DFT results

Q: What does DFT-r2SCAN give for a Fe₃Ge₂(0001) slab (R3̄m)?
A: The surface energy is 1.4 J/m².